First-principles data

Cu2AsBr (P3m1), +3% uniaxial strain along [11-20] by PBEsol -> average lateral strain -1.221 %
Ba2SrTi3O9 (P3m1), +2% uniaxial strain along [1-100] by PBE -> average lateral strain -0.568 %
AgCu7O4 (R-3m), -4.5% uniaxial strain along [1-100] by PBE -> average lateral strain 2.190 %
InGa4P4Sb (R3m), -0.5% uniaxial strain along [0001] by PBEsol -> average lateral strain 0.104 %